Compound  System  Functional  Remark  Result
activated complex through which NH₃ oxidatively adds to Rh(CH₂CHCH₂)(CO)₂ in the gas phase to yield RhH(CH₂CHCH₂)(NH₂)(CO)₂  on the S = 0 spin surface  ωB97X-D3(BJ)  -  N-H distance (breaking bond) 1.61 Å; N-H Mayer bond order (breaking bond) 0.37; Rh-N distance (forming bond) 2.11 Å; Rh-N Mayer bond order (forming bond) 0.60; Rh-H distance (forming bond) 1.57 Å; Rh-H Mayer bond order (forming bond) 0.61
PtCl₂(CO)₂ + NH₃ → PtH(NH₂)Cl₂(CO)₂ (gas phase, oxidative addition)  -  ωB97X-D3(BJ)  -  N-H distance (broken bond, in the product) 2.49 Å; N-H Mayer bond order (broken bond, in the product) 0.03; Pt-N distance (new bond in the product) 2.00 Å; Pt-N Mayer bond order (new bond in the product) 0.89; Pt-H distance (new bond in the product) 1.53 Å; Pt-H Mayer bond order (new bond in the product) 0.86
gaseous NHBr2  name: dibromoamine  ωB97X-D3(BJ)  -  N-H distance 1.018 Å; N-Br distance (center to ligand) 1.881 Å; Br-N-Br angle 111 degrees; Br-N-H angle 103 degrees
IrCl₃ + NH₃ → IrH(NH₂)Cl₃ (gas phase, oxidative addition)  -  ωB97X-D3(BJ)  a ground state's spin is unsure  N-H distance (broken bond, in the product) 2.66 Å; N-H Mayer bond order (broken bond, in the product) 0.04; Ir-N distance (new bond in the product) 1.80 Å; Ir-N Mayer bond order (new bond in the product) 1.45; Ir-H distance (new bond in the product) 1.56 Å; Ir-H Mayer bond order (new bond in the product) 0.91
transition state of the gas-phase oxidative addition CoCp(CO) + NH3 → CoH(NH2)Cp(CO)  on the S = 0 spin surface  ωB97X-D3(BJ)  -  N-H distance (breaking bond) 1.59 Å; N-H Mayer bond order (breaking bond) 0.28; Co-N distance (forming bond) 1.92 Å; Co-N Mayer bond order (forming bond) 0.76; Co-H distance (forming bond) 1.45 Å; Co-H Mayer bond order (forming bond) 0.64
reactant complex of the gas-phase oxidative addition Ir(hfac)(CO) + NH3 → IrH(hfac)(NH2)(CO)  singlet; hfac: hexafluoroacetylacetonate  ωB97X-D3(BJ)  -  N-H distance (bond that the reaction breaks) 1.02 Å; N-H Mayer bond order (bond that the reaction breaks) 0.96; Ir-N distance (bond that the reaction forms) 2.08 Å; Ir-N Mayer bond order (bond that the reaction forms) 0.65; Ir-H distance (bond that the reaction forms) 2.57 Å; Ir-H Mayer bond order (bond that the reaction forms) 0.00
the transition state of the gas-phase oxidative addition Rh(EtCp) + NH3 → RhH(EtCp)(NH2)  triplet path  ωB97X-D3(BJ)  -  N-H distance (breaking bond) 1.56 Å; N-H Mayer bond order (breaking bond) 0.39; Rh-N distance (forming bond) 2.00 Å; Rh-N Mayer bond order (forming bond) 0.66; Rh-H distance (forming bond) 1.60 Å; Rh-H Mayer bond order (forming bond) 0.60
gas-phase reaction Ir(Me-amd)(CO) + NH₃ → IrH(Me-amd)(NH₂)(CO)  Me-amd: N,N'-dimethylacetamidinate  ωB97X-D3(BJ)  -  N-H distance (broken bond, in the product) 3.08 Å; N-H Mayer bond order (broken bond, in the product) 0.04; Ir-N distance (new bond in the product) 1.95 Å; Ir-N Mayer bond order (new bond in the product) 1.06; Ir-H distance (new bond in the product) 1.55 Å; Ir-H Mayer bond order (new bond in the product) 0.94
gaseous NHCl⁻  singlet, anion of: chlorohydridonitrogen  ωB97X-D3(BJ)  -  N-H distance 1.027 Å; N-Cl distance 1.807 Å; Cl-N-H angle 98 degrees